Calculated properties

SiO2 on the polar faces of 4H-SiC (model 4), Si atom (bonded to 1 O at 1.65 Å and 3 C at 1.87 to 1.91 Å; 0.7 Å into the 4H-SiC from the interface at the Si face (0001) of 4H-SiC) in a stack; DFT-HSE06 (remark: one small model of the interface); Si IAO charge (ground state): 1.28 e
Ag on the Al sublattice at the Σ5 (210)[001] symmetric tilt GB of Cu3Au-type Al₃Sc, substitutional at the most open Al site, one solute per 1.12 nm²; DFT-r2SCAN (remark: not checked against measurements); segregation energy relative to a substitutional site in bulk Al₃Sc (negative = favorable segregation): -0.59 eV
clean Ru(0001), reaction Hf(NMe2)4 → C8H23HfN4* + H* (by C-H scission; Hf(NMe2)4 = tetrakis(dimethylamido)hafnium) at a full inhibitor layer of benzenethiol (bound by PhSH → C6H5* + S* + ½ H2; 1.9 per nm²), supercell area of 1.57 nm²; optB88-vdW//r2SCAN+rVV10 (remark: not checked against measurements; the inhibitors move aside, over an unknown barrier); transition-state energy relative to the separated reactants: -0.03 eV; activation barrier from the adsorbed state: 0.99 eV; change in transition-state energy due to the inhibitor (inhibited − uninhibited, most favorable site on each): 2.69 eV; reaction energy to the adsorbed products, relative to the separated reactants: -0.66 eV
Ge in Fd-3m, in compression along [110], other stresses relaxed; DFT-PBEsol; true compressive stress at 0.8% compression: 1.00 GPa; true compressive stress at 2% compression: 2.56 GPa; true compressive stress at 4% compression: 5.40 GPa; true compressive stress at 6% compression: 8.46 GPa; true compressive stress at 8% compression: 11.6 GPa; true compressive stress at 10% compression: 14.4 GPa
(0001) face of beta-Si₃N₄ carrying 6.0 NH₂ sites and 6.0 NH sites per nm², band of the twist of NH2 bonded to Hf and Si (one mode per cell) at the reacting site after the step N-H* + Hf(NEtMe)4 → N-Hf(NEtMe)3* + HNEtMe, simulation cell of 1.5 nm²; DFT-PBEsol (remark: not checked against measurements; the product may have lower forms; rough, from few k-points); integrated IR absorption intensity per cell, summed over both in-plane polarisations: 96 km/mol
amorphous HfO₂/monolayer WS₂ stack, O dangling bond (backed by two Hf) (charge -1; 1.2 Å into the amorphous HfO2 from the interface; nearest its centre are O at 0.0 Å, Hf at 1.9 Å and Hf at 2.0 Å) in a stack; PBEsol on HSE06+D3(BJ) geometries (remark: atoms' shifts narrowly missed their lab check; one small model of the interface); initial-state contribution to the defect-induced S 2p binding-energy shift of an atom 3.1 Å from the defect's center: -0.22 eV; initial-state contribution to the defect-induced O 1s binding-energy shift of an atom 3.2 Å from the defect's center: -0.21 eV; initial-state contribution to the defect-induced O 1s binding-energy shift of an atom 3.3 Å from the defect's center: -0.26 eV; initial-state contribution to the defect-induced S 2p binding-energy shift of an atom 3.3 Å from the defect's center: -0.11 eV; initial-state contribution to the defect-induced S 2p binding-energy shift of an atom 3.4 Å from the defect's center: -0.12 eV; initial-state contribution to the defect-induced O 1s binding-energy shift of an atom 3.4 Å from the defect's center: -0.03 eV
Si₃Ge (P-4m2) doped to a level of 2.5×10²⁰/cm³ by replacing 2.08% of its Ge with P, ordered alloy, periodic dopants in charge state q = 0, undoped lattice parameters from r2SCAN, w/o SOC; TASK on r2SCAN geometries (remark: the same calculation in HSE06 missed its lab check; the sampled k-points may miss some valleys); ε_F − ε_v: 1.020 eV; electron optical mass: 0.451 mₑ; bare plasma frequency ω_p: 0.876 eV
addition MoOCl₃(g) + CH₃OH(g) → Mo(CH₃O)(OH)Cl₃(g); transition-state theory with Eckart tunneling on r2SCAN-D4//ωB97X-D3(BJ) (remark: not checked against measurements; may be far slower at low pressure); log10 k_HPL at 100 °C (k in cm³/molecule/s): -20.6; log10 k_HPL at 200 °C (k in cm³/molecule/s): -19.6; log10 k_HPL at 300 °C (k in cm³/molecule/s): -18.8; log10 k_HPL at 400 °C (k in cm³/molecule/s): -18.2
gaseous Ni(CO), name: carbonylnickel; B2GP-PLYP-D3(BJ)//ωB97X-D3(BJ) (remark: this method's mean absolute error is over its lab check's limit; the double hybrid and the other functionals disagree); adiabatic IE: 8.67 eV
amorphous In-Zn-O with In:Zn = 2:1, O atom (bonded to 3 In and 1 Zn; 3.30 Å from the defect) at interstitial H (charge -1; as H on metal; nearest metals In at 1.8 Å, In at 2.1 Å, In at 2.7 Å, Zn at 3.1 Å and Zn at 3.4 Å); DFT-r2SCAN (remark: not checked against measurements; a learned potential made the glass; usually not the lowest form at this charge; without the cell's charged background, about 0.2 eV higher per unit of positive charge; with the core hole its sign may differ); O 1s binding energy shift in the initial-state approximation, relative to the O mean in the pristine film: 0.15 eV; initial-state O 1s core-level shift (CLS) from the same atom's binding energy in the pristine structure: 0.18 eV
third transition state in the aqueous cleavage of the W-O bond of WO2(OH)-OWO2OH (a cluster model of WO3) by HF2⁻ with NH4⁺, 3 further explicit waters, etchant at 1 mol/L, its parts already together, a path on which the metal first binds the new group; at this point: W-O breaks; B3LYP-D4/C-PCM; W–O distance to the leaving group: 3.325 Å; magnitude of the imaginary vibrational frequency: 45 cm-1
beta-gallium(III) oxide, Ag_{Ga}, at the Ga site with 6 O neighbors (average distance 2.00 Å), spin moment 1 μB in the -1 charge state and 0 μB in the -2 charge state; DFT-r2SCAN (remark: the host also self-traps holes; such values missed their lab check); free-to-bound emission linewidth at 0 K (hole capture in charge state -2): 0.46 eV
gas-phase ion-pair formation e⁻ + InMe(SiH3) → In(SiH3)⁺ + CH3⁻ + e⁻; B2GP-PLYP-D3(BJ)//ωB97X-D3(BJ) (remark: not checked against measurements); minimum energy thermochemically required for the reaction at 0 K: 8.29 eV
Ta2Si in I4/mcm, Ta on Si's site; r2SCAN + dilute-defect thermodynamics (remark: not checked against measurements); apparent defect formation energy at 300 °C, stoichiometric composition: 3.64 eV; apparent activation energy of defect formation at 300 °C for a 0.2 at.% Si excess: 6.35 eV; apparent activation energy of defect formation at 300 °C for a 0.2 at.% Ta excess: 0.00 eV
bare (0001)-oriented α-Al₂O₃ substrate, ordered monolayer of the thiol C11H24S (R-SH → RS* + H*, R = undecyl, H* on a surface anion), 1-molecule cell, 2.56 molecules/nm²; r2SCAN+rVV10 on rev-vdW-DF2 geometries (remark: this kind of calculation missed its lab check; such changes were mostly too negative); coating-induced vacuum level shift without band bending: 0.30 eV
IrSi (iridium monosilicide) in #62, V_{Si}; DFT-r2SCAN (remark: not checked against measurements; the perfect crystal would probably distort at 0 K; a lower path may exist; the crystal distorts easily, so it may depend on the cell); pressure derivative of the migration enthalpy, ∂H_m/∂p, for hops along c: 3.1 Å^3; magnitude of the imaginary frequency at the saddle point along c: 2.3 THz
bixbyite indium(III) oxide, Al_{In}, In position of site symmetry S₆, charge state 0, defect density 1E20/cm³; PBEsol (partly with r2SCAN force constants) + T-matrix and Boltzmann transport (remark: the same calculation in r2SCAN missed its lab check); lattice thermal conductivity at 300 K with defect scattering from the mass difference only: 12.3 W/m-K; lattice thermal conductivity κ_L at 300 K including only the force-constant perturbation of the defect: 12.5 W/m-K
YAG (YAG), Zr_{Y}; DFT-HSE06 (remark: less sure for a partly filled d or f shell; a charge may not be stable; the carriers may be the host's own; the host's gap may be too narrow; this method missed its lab check); acceptor ionization energy (0/1-): 6.25 eV; acceptor level (0/1-) below E_c: 0.05 eV
Ni_5/TiN(111)-Ti (clean surface, Ti-terminated), best structure from the search, no reaction with the substrate; r2SCAN+rVV10 (remark: this method missed its lab check; the program warned about an electronic state; the slab's magnetism may be an artefact); energy gain per atom on clustering of isolated adatoms (positive if clustering is favourable): 0.31 eV; reaction energy for cluster(N) → cluster(N−1) + isolated adatom, all adsorbed: 0.55 eV
gaseous GaMe(OSiMe3)⁻, singlet, anion of: methyl(trimethylsiloxo)gallium; ωB97X-D3(BJ); Hirshfeld charge of the gallium atom: -0.05 e; Hirshfeld partial charge on the methyl (Me) ligand: -0.37 e; Hirshfeld charge on the trimethylsiloxo ligand: -0.57 e
Ir_2 on clean α-MoO₃(010), best structure from the search, no reaction with the substrate; rev-vdW-DF2 (remark: the same calculation in r2SCAN+rVV10 missed its lab check); energy gain per atom on clustering of isolated adatoms (positive if clustering is favourable): 0.36 eV; reaction energy for cluster(N) → cluster(N−1) + isolated adatom, all adsorbed: 0.72 eV; E/atom above the bulk metal: 2.80 eV; per-atom atomization energy of the supported cluster, to free atoms and the bare surface: 4.91 eV
amorphous SiO2 with 4.1 OH per nm², carrying the product of Ru(chd)(CO)3 → Ru(chd)(CO)2* + CO, reaction Ru(chd)(CO)2* + H2 → Ru(chd)(CO)(H2)* + CO (with the co-reactant's H-H bond parted), supercell area of 1.45 nm²; r2SCAN+rVV10 (remark: not checked against measurements; a higher saddle may lie on the way; one patch of a glass that a learned potential made; the precursor's own reaction is doubtful; the slab has a lower form); activation barrier from the adsorbed state: 1.35 eV; transition-state energy relative to the separated reactants: 1.34 eV; maximum activation energy from any minimum along the reaction path: 1.63 eV
Fd-3m diamond doped to a level of 1.4×10²¹/cm³ by replacing 0.781% of its C with N, ordered neutral dopants, r2SCAN lattice parameters of the pristine host, site symmetry 3m, spin-orbit coupling neglected; LAK on r2SCAN geometries (remark: not checked against measurements; one dopant per cell can't show mixed charge states); number of free carriers per dopant atom in the host bands: 0.00
wurtzite indium nitride, Ruᵢ; r2SCAN with HSE06 band edges (remark: an unsure finite-size correction; a lower state may be missing; less sure for a partly filled d or f shell; this method missed its lab check); triple donor level (3+/2+) above E_v: 0.44 eV; triple donor level (3+/2+) below E_c: 0.24 eV